According to PBEsol, GaSrSb (P3m1) has a mean atomic volume of 28.5 Å3/atom.
According to PBEsol, L21 AlNi₂Ta (+1% biaxial strain in the (001) plane) (remark: without LO-TO splitting) has a highest Γ-point phonon frequency of 311 1/cm.
At the LDA level, GaZr₃ (P6₃/mmc) shows a N(E) within ~0.2 eV of EF of 0.853 states/eV per atom.
At the LDA level, CmPt2 (Fd-3m) shows a N(E) within ~0.2 eV of EF of 0.561 states/eV per atom, a spin polarisation of the electronic states near the Fermi level of -18.75 % and a maximum site-projected spin moment of 6.574 μB.
According to r²SCAN+D4, RbLaO2 (P63/mmc) has a directionally averaged hole effective mass (harmonic mean) of 1.609 m₀.
According to PET-OMat-S (machine-learned potential), Al₃VNb₂ (C2/m) has a ΔEf of -0.27 eV per atom.
At the r2SCAN level, MoPd3 (I4/mmm) shows a lowest optical-branch frequency at the BZ center (negative for an imaginary mode) of 139.3 1/cm.
According to PBEsol, Ti6GeSi2 (P-62m) has a N(E) within ~0.2 eV of EF of 0.611 states/eV per atom.
At the optPBE-vdW level, AuKICl (R3m) (remark: doubtful: it relaxed to a cell whose proportions differ from the given one's by over 8%; without LO-TO splitting) shows a highest Γ-point phonon frequency of 288 1/cm.
At the r2SCAN level, Cu₃W₂MoTi₃Hf₃ (Imm2) shows an avg. distance from W to its 8 NNs of 2.764 Å.
According to HSE06, Al₃NiTa₂ (P6₃/mmc) (at 10 GPa) has a calculated energy gap of 0.00 eV.
According to PET-OMAD-S (machine-learned potential), CsLiSe (P-6m2) has a c44 of 11.62 GPa, a ν_VRH of 0.252, a longitudinal sound velocity vl (polycrystalline) of 3.082 km s⁻¹, a polycrystalline transverse sound velocity of 1.776 km s⁻¹ and an elastic Debye temperature θD of 189.6 K.